{"formula": "GeNb3C3Sn", "sg": "Pmm2, orthorhombic", "xc": "SCAN", "DOS near E_F (about ±0.2 eV) [states/eV per atom]": 0.463}
{"formula": "YRuCu", "sg": "Imma", "case": "+2% biaxial strain in the (001) plane", "xc": "r²SCAN", "frequency of the lowest Γ-point optical mode (negative values denote imaginary frequencies) [cm-1]": 110.2}